formula; symmetry; system; theory; remark; result
Fe2YGeSi; No. 107; -; r²SCAN; doubtful: it relaxed to a cell whose proportions differ from the given one's by over 8%; lowest optical phonon at the zone centre (negative if imaginary) 127.6 cm⁻¹
wurtzite cadmium(II) sulfide; No. 186; ε = -1.5% along [1-100], all other strain components zero; PET-OMat-S (machine-learned potential); -; "energy relative to the unstrained cell 1.427 meV/atom; uniaxial stress, positive in tension -1.175 GPa"
AlMn2Fe2; No. 166; -; PBEsol; -; "elastic constant C13 109.9 GPa; elastic constant C33 413.9 GPa; elastic constant C44 90.99 GPa; largest spin moment on one atom 1.882 μB; Poisson's ratio (Hill average) 0.297; longitudinal speed of sound in a polycrystal 6.874 km/s"
monoclinic Cu2SiS3; -; -; r2SCAN+D4; -; static dielectric constant 10
Ag2Ti2C; No. 166; -; LAK; doubtful: it includes the strain energy of another functional's geometry; formation energy -0.4 eV per atom
Tl2VF4; No. 139; (001) plane strained biaxially by +2.4%; PBEsol; -; lowest optical phonon at the zone centre (negative if imaginary) 31.06 cm⁻¹
AuCa2As; No. 225; fixed Ca2AuSb cell; PBEsol; doubtful: the gap is so narrow that the bands may be crossed or inverted; computed smallest direct gap 0.102 eV
Mg2Sr3BaAs4; No. 8; -; r²SCAN; doubtful; mean electron effective mass 0.20 electron masses